Calculated properties

Task: estimate the optB88-vdW result for orthorhombic AsF2S2Sb in Pmn21.
Answer: volume 18 Å³ per atom

Task: estimate the PET-MAD-S 1.6 (machine-learned potential) result for rhombohedral ordered Sn0.4Ge0.2Si0.4 in R-3m ((0001) in-plane biaxial strain of -0.8%).
Answer: volume 26 Å³ per atom